DFT results

Compound & Space group & System & Theory & Remark & Result \\
\hline
PtCuIn & F-43m & - & GGA-PBEsol & without LO-TO splitting & top zone-centre optical mode 218 1/cm \\
NbWSSe$_3$ & P3m1 & +1% biaxial strain parallel to (0001) & GFN1-xTB (tight binding) & - & N(E) within ~0.2 eV of E$_F$ 0.784 states/eV per atom; strain energy 1.505 meV atom⁻¹; average in-plane stress (σ$_{xx}$ + σ$_{yy}$)/2 (tensile > 0) 1.445 GPa \\
InGa$_2$AlSb$_4$ & R3m & - & GGA-PBE & - & mean atomic volume 31.7 Å³ per atom \\
GeSn$_2$ZnO$_4$ & P4mm & - & DFT-LDA & - & electron effective mass 0.39 m_e \\
Ru$_2$CrAg$_2$ & I4/mmm & at p = 7.5 GPa & GGA-PBEsol & - & N(E) within ~0.2 eV of E$_F$ 0.980 states/eV per atom \\
LiCs$_{2}$SbI$_{6}$ & Fm$\bar{3}$m & +0.75% (001) biaxial strain & GGA-PBEsol & doubtful & hole effective mass (harmonic mean over directions) 0.840 m_e \\
YTiO$_3$ & Pm-3m & - & GGA-PBE & - & Hill-averaged Poisson ratio 0.358; aggregate compressional wave velocity V$_P$ 7.141 km/s; polycrystalline shear wave velocity 3.357 km/s; θ$_D$ from elastic constants 494.9 K \\
GaBNP & P3m1 & at 15 GPa & r²SCAN & - & frequency of the lowest Γ-point optical mode (negative values denote imaginary frequencies) 151.8 1/cm \\